Computed values

Task: estimate the r²SCAN result for SrIn6Ga2 (#123).
Answer: average atomic basin volume of strontium from Bader analysis 21.1 Å^3, average atomic basin volume of indium from Bader analysis 26.4 Å^3 and average atomic basin volume of gallium from Bader analysis 25.4 Å^3

Task: estimate the r²SCAN+rVV10 result for C17H13AgClN3O4S (#2).
Answer: average atomic basin volume of silver from Bader analysis 21.1 Å^3, average atomic basin volume of carbon from Bader analysis 9.9 Å^3, average atomic basin volume of oxygen from Bader analysis 17.1 Å^3, average atomic basin volume of nitrogen from Bader analysis 14.2 Å^3, average atomic basin volume of hydrogen from Bader analysis 5.1 Å^3 and average atomic basin volume of sulfur from Bader analysis 5.5 Å^3

Q: What does r²SCAN give for ZrPt5 (#65)?
A: The average atomic basin volume of zirconium from Bader analysis is 11.2 Å^3 and the average atomic basin volume of platinum from Bader analysis is 17.0 Å^3.

Q: What does r²SCAN+rVV10 give for C10H5Cl2NO2 (P-1)?
A: The average atomic basin volume of carbon from Bader analysis is 8.9 Å^3, the average atomic basin volume of hydrogen from Bader analysis is 5.3 Å^3, the average atomic basin volume of oxygen from Bader analysis is 17.0 Å^3, the average atomic basin volume of nitrogen from Bader analysis is 13.6 Å^3 and the average atomic basin volume of chlorine from Bader analysis is 28.1 Å^3.

Q: What does r²SCAN give for Cu2AlTeSe2 (#36)?
A: The average atomic basin volume of copper from Bader analysis is 15.3 Å^3, the average atomic basin volume of aluminum from Bader analysis is 7.5 Å^3, the average atomic basin volume of tellurium from Bader analysis is 39.5 Å^3 and the average atomic basin volume of selenium from Bader analysis is 30.1 Å^3.

Task: estimate the r²SCAN+U result for Mn2OF3 (#63).
Answer: average atomic basin volume of manganese from Bader analysis 8.9 Å^3, average atomic basin volume of oxygen from Bader analysis 14.2 Å^3 and average atomic basin volume of fluorine from Bader analysis 13.4 Å^3

Task: estimate the r²SCAN+rVV10 result for C22H17N (C2).
Answer: average atomic basin volume of carbon from Bader analysis 11.1 Å^3, average atomic basin volume of hydrogen from Bader analysis 6.6 Å^3 and average atomic basin volume of nitrogen from Bader analysis 10.6 Å^3

Q: What does r²SCAN+rVV10 give for C4H3NO3 (#14)?
A: The average atomic basin volume of carbon from Bader analysis is 7.4 Å^3, the average atomic basin volume of hydrogen from Bader analysis is 4.3 Å^3, the average atomic basin volume of oxygen from Bader analysis is 16.0 Å^3 and the average atomic basin volume of nitrogen from Bader analysis is 13.7 Å^3.